DFT results

4H-SiC, Fe on the Si site, 4H polytype, charge 0, spin 2, on the hexagonal site of Si, about Cs symmetry, nucleus: Si with 4 C at 1.87 to 1.89 Å, 3.1 Å from the atom with the most spin, mean of 4 alike by HSE06 (remark: the isotropic part lacks core polarization) => isotropic ²⁹Si hyperfine coupling a -8.29 MHz, axial ²⁹Si hyperfine coupling b (A∥ = a + 2b) -0.82 MHz
AlN(0001) with Al on-top site coverages θ(OH) = 0.75 and θ(H2O) = 0.25, band of the O-H stretch of hydrogen-bonded OH bonded to Al (one mode per cell), 1.0 nm² cell by r2SCAN+rVV10 (remark: not checked against measurements; the slab has an unscreened polarization field; noisy force constants) => infrared intensity (per cell, field normal to the surface) 7.3 km/mol
hydroxylated α-cristobalite SiO2(101) (single silanols, 4.9 OH/nm²), band of the C-C stretch of CH bonded to two C and Hf (2 modes per cell) at the reacting site after the step O-H* + HfCp(NMe2)3 → O-Hf(C5H5)(NMe2)2* + HNMe2, 1.6 nm² cell by r2SCAN+rVV10 (remark: such values missed their lab check in r2SCAN+rVV10; the product may have lower forms) => harmonic wavenumber (intensity-weighted mean) 1394 cm-1, harmonic wavenumber with D in place of H 1365 cm-1
NiCl2(10-14) surface, reaction Ni(NH3)2* + 2 Cl* → Ni vacancy + NiCl2(NH3)2(g) at a top Ni atom (originally bonded to 5 Cl), 1.44 nm² cell by HSE06-D3(BJ)//r2SCAN+rVV10 (remark: not checked against measurements; another spin state is close in energy) => desorption energy of the etch product 2.95 eV
amorphous InGaZnO4, O atom (bonded to 1 In, 1 Ga and 2 Zn; 2.80 Å from the defect) at interstitial H (charge -1; as a hydroxyl; nearest metals Ga at 2.3 Å, Ga at 2.4 Å, Ga at 2.7 Å, Zn at 2.7 Å and Zn at 2.7 Å) by HSE06 on r2SCAN geometries (remark: such values missed their lab check; a learned potential made the glass; the structure isn't a minimum in HSE06; it may ionize in a larger cell; metals trap two of the electrons, and in HSE06 such forms are almost never as stable as charge +1; includes a lasting rearrangement of the glass) => quadrupole coupling C_Q of ¹⁷O -2.48 MHz
Al(dmap)(CH3)2 adsorbed on Al-terminated θ-CuAl2(001) precovered with 10.9 O per nm², 1.83 nm² cell, dmap: 1-dimethylamino-2-propoxide by rev-vdW-DF2 (remark: this method missed its lab check on clean surfaces; the surface itself rearranges; the layer rearranges into a lower form than its reference) => adsorption energy (negative if bound) -2.90 eV, change in adsorption energy from the clean surface (positive if weaker) -1.25 eV
bare Ir(111) surface, O atom (in CO; bonded to C; one of 2 alike) of reacted CoCp(CO)2 (split into C5H5Co (on Ir) and 2 × CO (on Ir)), coverage 0.98 per nm² by r2SCAN ΔSCF on r2SCAN+rVV10 geometries (remark: its lab check passed, but had no case like this; other products may be lower) => core-level O 1s binding energy (from the Fermi level, calibrated to one measured line) 532.22 eV
O-vacancy defect near the interface of an amorphous HfO2 film on amorphous Al2O3, 4.2 Å into the amorphous Al2O3 from interface 2, at a site bonded to 3 Al by HSE06 (remark: one site in one model; a metastable level; a nearby site is lower; a lower state of another sort isn't counted; a lower structure may be missing; this method missed its lab check) => transition level above valence band of amorphous HfO2 (+2/+1) 4.27 eV, transition level below conduction band of amorphous HfO2 (+2/+1) 1.29 eV, transition level above valence band of amorphous Al2O3 (+2/+1) 4.19 eV, transition level below conduction band of amorphous Al2O3 (+2/+1) 1.25 eV
baddeleyite-type HfO2, Mn on the Hf site, net spin 4 μB at charge +1 and 3 μB at charge 0 by DD-r2SCAN (remark: the spin is unsure; the host also self-traps holes; such values missed their lab check) => vertical photoionization energy (hole release from charge +1) 2.29 eV
gas-phase dissociative electron attachment e⁻ + Si(nPr)Cl → Si(nPr) + Cl⁻ by ωB97M-V//ωB97X-D3(BJ) (remark: not checked against measurements) => thermochemical threshold energy at 0 K 1.05 eV
reaction Ru(MeCp)2(g) + 5/2 (CH3)3CNH2(g) → Ru(s) + 39/4 C2H4(g) + 5/2 HCN(g) by rev-vdW-DF2 (remark: this method missed its lab check, putting depositions too far uphill) => electronic reaction energy 11.61 eV, reaction free energy with each gas at 1 bar (200 °C) 3.71 eV, reaction free energy with each gas at 1 bar (300 °C) 2.26 eV, reaction free energy with each gas at 1 bar (400 °C) 0.82 eV
clean copper (111) surface, ordered monolayer of the thiol C7H8S (R-SH → RS* + ½ H2, R = benzyl), 3.64 molecules per nm², 1 per cell by BEEF-vdW on rev-vdW-DF2 geometries (remark: this kind of calculation missed its lab check; without the metal adatoms that real thiolates bind; such changes were mostly too negative) => change in work function on coating -0.95 eV
cubic Y2O3, Ti on the Y site adjacent to an Y vacancy, in the lowest form on its migration path by HSE06 (remark: a rival form or path lies close; not checked against measurements) => lowest principal value of the elastic dipole (positive if it expands the crystal) (charge -2, Fermi level at the valence band top) -7.7 eV, middle principal value of the elastic dipole (positive if it expands the crystal) (charge -2, Fermi level at the valence band top) -2.7 eV, highest principal value of the elastic dipole (positive if it expands the crystal) (charge -2, Fermi level at the valence band top) 3.2 eV
C in P63/mmc, graphitic structure, in shear on (0001) along [1-100], other stresses relaxed by r2SCAN+rVV10 (remark: past the peak, where the crystal may have given way) => strain normal to the plane (at 7% shear strain) 0.3 %
aqueous cleavage of the Si-O bond of Si(OSi(OH)3)2F-OSi(OH)3 (a cluster model of SiO2) by acid hydrolysis with H3O⁺, 3 further explicit waters, etchant at 1 mol/L, associative path by r2SCAN-D4/SMD//B3LYP-D4 (remark: this method missed its lab check; the change with temperature is unreliable; probably too high, as the hydronium must stay beside the bond) => log10 of the Eyring rate per bond in s⁻¹ (80 °C, 1 mol/L of etchant) -1.6, log10 of the Eyring rate per bond in s⁻¹ (160 °C, 1 mol/L of etchant) -1.0
pristine W(110), HfCl4 adsorbed on a full inhibitor layer of benzotriazole (bound by benzotriazole → C6H5N3*; 2.0 per nm²), less one molecule per cell,, 1.48 nm² cell by transition-state theory on optB88-vdW//r2SCAN+rVV10 (remark: not checked against measurements; with estimated vibrations) => Arrhenius activation energy of molecular desorption (250 °C) 2.84 eV, log10 of the rate constant of molecular desorption in s⁻¹ (150 °C) -15.5, log10 of the rate constant of molecular desorption in s⁻¹ (250 °C) -9.1, log10 of the rate constant of molecular desorption in s⁻¹ (350 °C) -4.7